ωB97X-D3(BJ) run on gas-phase proton-transfer reaction Ru(CH₃O)F₄ + CH₃OH → Ru(CH₃O)₂F₃ + HF finished: R_Ru–F (reacting bond in reactant 1) = 1.84 Å, BO_Mayer(Ru–F) of the reacting bond in reactant 1 = 0.86, Hirshfeld atomic charge on ruthenium in reactant 1 = 0.96 e, H–O interatomic distance for the bond undergoing reaction in the second reactant = 0.96 Å, Mayer bond order of the second reactant's reacting hydrogen–oxygen bond = 0.98
ωB97X-D3(BJ) run on ligand-exchange pathway from RuHF₄ + SiH₄ to RuH₂F₃ + SiH₃F in the gas phase finished: R_Ru–F (reacting bond in reactant 1) = 1.83 Å, BO_Mayer(Ru–F) of the reacting bond in reactant 1 = 0.88, Hirshfeld atomic charge on ruthenium in reactant 1 = 0.88 e, Si–H interatomic distance for the bond undergoing reaction in the second reactant = 1.48 Å, Mayer bond order of the second reactant's reacting silicon–hydrogen bond = 0.96, Hirshfeld partial charge on the Si atom of the second reactant = 0.29 e